Computed values

We ran r²SCAN shifted to the HSE06 gap on Rb<sub>2</sub>AgSc<sub>3</sub>F<sub>12</sub> in R-3m, #166 and found that its refractive index at 589 nm (across c) is 1.45 and its refractive index at 589 nm (along c) is 1.50.
When alpha-Na<sub>2</sub>CuP<sub>2</sub>O<sub>7</sub> is calculated with r²SCAN shifted to the HSE06 gap, the onset of direct absorption at 1 per μm is 4.44 eV, the theoretical onset above band gap is 0.30 eV, the onset of direct absorption at 10 per μm is 4.72 eV, the direct absorption at 589 nm is 0.00 per μm and the efficiency of an ideal solar cell 0.5 μm thick by direct absorption is 0.0 %.
We ran r²SCAN+rVV10 on Cs<sub>2</sub>PbPuSe<sub>4</sub> in P2/m, #10 and found that its sizes of spin moments (with spin-orbit coupling, Pu) is 4.07 μB.
We ran r²SCAN on NiAs-type nickel(II) telluride in P6<sub>3</sub>/mmc, #194 and found that its mean Bader charge (Ni) is 0.13 e and its mean Bader charge (Te) is -0.13 e.
Experimentally, BaTiGe3O9 (hexagonal, benitoite-like superstructure) has a refractive index of 1.838 (single crystal, at 589 nm, in the basal plane, 298 K, quenched) and a refractive index of 1.886 (single crystal, at 589 nm, along c, 298 K, quenched). When benitoite-type BaTiGe<sub>3</sub>O<sub>9</sub> is calculated with r²SCAN shifted to the HSE06 gap, the refractive index at 589 nm (across c) is 1.81 and the refractive index at 589 nm (along c) is 1.85.
We ran r²SCAN+rVV10 on TlAg<sub>3</sub>HfS<sub>4</sub> in P-43m, #215 and found that its electrons per atom (filled shells, Tl 6s) is 1.9, its band centre from the valence band top (filled shells, Tl 6s) is -4.08 eV, its electrons per atom (filled shells, Tl 6p) is 0.9, its electrons per atom (filled shells, Ag 4d) is 9.8, its band centre from the valence band top (filled shells, Ag 4d) is -3.26 eV and its electrons per atom (filled shells, Hf 5d) is 3.0.
We ran r²SCAN+U on CuAu<sub>2</sub>F<sub>8</sub> in P2<sub>1</sub>/c, #14 and found that its site moments (Cu) is 0.81 μB.
When Nb6NiIr in Pm-3 is calculated with r²SCAN, the interband ε2 (3 eV) is 19 and the interband ε2 (5 eV) is 12.